First-principles data

Within harmonic transition-state theory on RPBE//rev-vdW-DF2, bond cleavage in SiH(CH₃)₃* to yield Si(CH₃)₃* and H* on Ru(0001) with an acetylacetonate adlayer of 2.5 ligands nm⁻² (1.59 nm² cell, acac: acetylacetonate) (remark: the barrier may be far too high, as the top wasn't joined to the reactant; no saddle, as the path falls straight to the products; may be too fast, as any rise to the separated fragments isn't counted) is found to have a log10 kf(200 °C) in s⁻¹ of -0.9, a log10 kf(300 °C) in s⁻¹ of 1.2 and a log10 kf(400 °C) in s⁻¹ of 2.7.
Within harmonic transition-state theory on r²SCAN+rVV10//rev-vdW-DF2, the reaction BH3* → BH2* + H* on Rh(211) precovered with 1.7 hfac per nm² (1.78 nm² cell, hfac: hexafluoroacetylacetonate) (remark: the same calculation in rev-vdW-DF2 missed its lab check on clean surfaces' barriers; the layer has a lower arrangement that the search missed; the search may have missed a lower arrangement of the layer; the slab's lower magnetic state isn't used) is found to have a log10 kf(200 °C) in s⁻¹ of 11.4, a log10 kf(300 °C) in s⁻¹ of 11.8, a log10 kf(400 °C) in s⁻¹ of 12.2 and a log10 of the reverse rate constant in s⁻¹ at 300 °C, per site at unit coverages of 6.9.